{"compound": "bare Ru(0001)", "system": "band of the C-C stretch of CH bonded to two C and Ru (mixed with the skeletal bend at Ru bonded to two C and 9 Ru; the 4th highest in wavenumber of 5 such; one mode per cell) at the reacting site after the step RuCp2 → Ru(C5H5)* + C5H5*, 1.0 nm² cell", "method": "DFT-PBEsol", "remark": "not checked against measurements; the product may have lower forms", "infrared intensity (per cell, field normal to the surface) [km/mol]": 1.0}
{"compound": "B1 magnesium oxide", "system": "Ni at the Mg position, total magnetic moment 0 μB for q = +2 and 1 μB for q = +1", "method": "DFT-r2SCAN", "remark": "such values missed their lab check", "emission width at 0 K (electron capture at charge +2) [eV]": 0.67}
{"compound": "interstitial H in non-crystalline In-Sn oxide of metal ratio In:Sn = 9:1", "system": "E_F − E_CBM = 0, Δμ = 0 with respect to ½H2", "method": "DFT-r2SCAN", "remark": "a learned potential made the glass; not checked against measurements; some of its traps are shallow in r2SCAN, and may ionise in a larger cell", "standard deviation over sites of the formation energy (charge -1) [eV]": 0.51}
{"compound": "a-In–Ga–Zn–O with cation ratio In:Ga:Zn = 3:1:1", "system": "In atom (bonded to 6 O; 3.85 Å from the defect) at interstitial H (charge -1; as H on metal; nearest metals In at 1.8 Å, In at 2.0 Å, Ga at 3.2 Å, Zn at 3.3 Å and Ga at 3.5 Å)", "method": "HSE06 on r2SCAN geometries", "remark": "such values missed their lab check, which had only other elements; a learned potential made the glass; usually not the lowest form at this charge; the sign means little, as η is near 1", "quadrupole coupling C_Q of ¹¹⁵In [MHz]": -163}
{"compound": "amorphous InGaO_x (In/Ga = 2/1)", "system": "O atom (neighbours Ga at 1.92 Å (which has 6 O), Ga at 1.97 Å (5 O), In at 2.06 Å (5 O); 2.52 Å from the defect) at an O vacancy (charge 0; the missing O was bonded to 2 In and 1 Ga; nearest metals Ga at 1.5 Å, In at 1.9 Å, In at 2.4 Å, In at 3.2 Å and Ga at 3.3 Å)", "method": "LAK ΔSCF on r2SCAN geometries", "remark": "not checked against measurements; a learned potential made the glass", "core-level O 1s binding-energy shift (relative to its element's mean in the defect-free film) [eV]": -0.37}
{"compound": "reaction Si3H8* → SiH3SiH2* + SiH3* on Si-terminated C54-TiSi2(111) precovered with 4.4 CH3CH(CH3)O per nm²", "system": "in-plane cell area 1.36 nm²", "method": "rev-vdW-DF2", "remark": "not checked against measurements; the surface itself rearranges; the layer rearranges into a lower form than its reference; an adsorbed state may be short-lived; it may split as it lands; the layer rearranges into a higher form than its reference, and a lower one may exist; the layer has a lower arrangement that the search missed; the search may have missed a lower arrangement of the layer", "reaction energy (each species adsorbed separately) [eV]": 1.20}
{"compound": "diamond cubic Si", "space_group": "Fd-3m", "system": "Zn on Si's site next to Zn on Si's site, net spin 2 μB at charge 0 and 1 μB at charge -1", "method": "DFT-r2SCAN", "remark": "the spin is unsure; a lower electronic state was found; this method missed its lab check", "transition level above valence band (0/-1) [eV]": 0.15, "transition level below conduction band (0/-1) [eV]": 0.62}
{"compound": "Co_6 on TiN(111) terminated by a complete O layer in the sites of the next N layer, with one-third of the O atoms carrying H", "system": "most stable flat-lying geometry", "method": "r2SCAN+rVV10", "remark": "an idealized termination; the flat form isn't level", "shortest Co-Co distance within the cluster [Å]": 2.23, "shortest distance to a surface O atom [Å]": 1.90, "net Bader charge on the cluster [e]": 1.08, "net Hirshfeld spin moment on the cluster [μB]": 13.0, "adhesion energy against the free cluster frozen in this shape (positive if bound) [eV]": 4.47}
{"compound": "baddeleyite-type hafnium oxide", "system": "missing O atom neighboring Al at the Hf position, O site, CN = 3 (Hf), d_avg = 2.08 Å, M = 0 μB (q = +1), 1 μB (q = 0)", "method": "DFT-r2SCAN", "remark": "this method missed its lab check", "transition level above valence band (+1/0) [eV]": 3.48, "transition level below conduction band (+1/0) [eV]": 1.11}
{"compound": "F-covered monoclinic ZrO2(-111), 18.0 F atoms/nm²", "system": "reaction Zr* + CO(g) → Zr(CO)* at a top Zr atom (originally bonded to 6 F; already out on the surface, 6.4 Å from its lattice site), reconstructed surface, 1.33 nm² cell", "method": "r2SCAN+rVV10", "remark": "not checked against measurements; a state may be metastable; the surface has many rebuilt forms, and lower ones may exist; the surface is metastable, as it has a lower form", "reaction energy of the ligand's uptake [eV]": -0.58}
{"compound": "vitreous InGaZnO4", "system": "reaction Ga-O + CH3OH → Ga-OCH3 + H-O of one molecule with one Ga-O bond, at one 1.84 Å bond picked for a low product, with the attacked Ga bonded to 4 O, and the leaving O to 2 Ga and 1 Zn at angles of 111° and 123° to the bond, in the product", "method": "r2SCAN+rVV10", "remark": "a learned potential made the glass; other bonds change too", "Bader charge of the attacked Ga [e]": 1.90, "Bader charge of the leaving O [e]": -1.32, "Bader charge of the molecule's O [e]": -1.20, "Bader charge of the transferred H [e]": 0.65}
{"compound": "disilicon dinitride oxide", "space_group": "Cmc21", "system": "F at the O position neighboring Al at the Si position, charge -1, spin 1/2, about C1 symmetry, nucleus: Al with 3 N at 1.83 to 1.87 Å and 1 F at 1.84 Å, part of the defect, 2.86 Å from the atom with the most spin", "method": "r2SCAN on HSE06 geometries", "remark": "this charge is never the stable one", "quadrupole coupling eQVzz/h of ²⁷Al [MHz]": 9.20, "net spin on the atom (in its Voronoi cell) [electrons]": 0.119}
{"compound": "cuprite cuprous oxide", "system": "missing Cu atom, spin-polarized, total moment 1 μB at charge state 0 and 0 μB at charge state -1, not the lowest-energy structure but a metastable one at charge state 0", "method": "DFT-HSE06", "remark": "such energies were too low in their lab check", "vertical emission energy if radiative (electron capture at charge 0) [eV]": 1.61, "vertical photoionization energy (electron release from charge -1) [eV]": 1.77, "vertical emission energy if radiative (hole capture at charge -1) [eV]": 0.27, "vertical photoionization energy (hole release from charge 0) [eV]": 0.42}
{"compound": "RhSi", "space_group": "Pnma", "system": "Ca on Rh's site", "method": "DFT-r2SCAN", "remark": "not checked against measurements", "solution energy (against bulk Ca and bulk Rh) [eV]": 3.61}
{"compound": "amorphous GaZnO_x (Ga/Zn = 1/2)", "system": "Zn atom (neighbours O at 1.90, 1.96 and 2.05 Å; H at 1.68 Å; nearest metal Zn at 2.79 Å; 1.68 Å from the defect) at an O vacancy holding two H (charge +2; as one H on metal and a hydroxyl; the missing O was bonded to 4 Zn; nearest metals Zn at 1.8 Å, Zn at 1.9 Å, Zn at 2.1 Å, Zn at 2.4 Å and Zn at 3.4 Å)", "method": "DFT-r2SCAN", "remark": "not checked against measurements; a learned potential made the glass; without the cell's charged background, about 0.2 eV higher per unit of positive charge; with the core hole its sign may differ", "initial-state Zn 1s binding-energy shift (relative to its element's mean in the defect-free film) [eV]": 0.78, "initial-state Zn 1s binding-energy shift (relative to the same atom without the defect) [eV]": 0.72}
{"compound": "2×1 reconstruction of clean Si0.25Ge0.75(001)", "system": "band of the bend of SiH bonded to two Ge and Si (2 modes per cell) at the reacting site after the step SiH3CH3(g) → SiH2CH3* + H* (at the two atoms of one dimer (bare Si and bare Si)), in-plane cell area of 2.5 nm²", "method": "r2SCAN+rVV10", "remark": "the product may have lower forms", "harmonic wavenumber (intensity-weighted mean) [cm-1]": 613, "harmonic wavenumber with D in place of H [cm-1]": 457}